Calculated properties

formula & space group & method & result \\
\hline
InB$_{2}$As$_{3}$ & Fmm2 & r2SCAN+rVV10 & volume 21 Å³ per atom \\
V$_{2}$RhCoGe$_{2}$ & Pmn2$_{1}$ & PBE & enthalpy of formation -0.3 eV per atom \\